First-principles data

We ran r²SCAN+rVV10, against HSE06's band edges on N on Se's site in MgInAl2AsSe4 (P1) and found that its N's acceptor level above the valence-band top is 0.83 eV and its defect's deepest level, from the nearer band edge is 0.83 eV.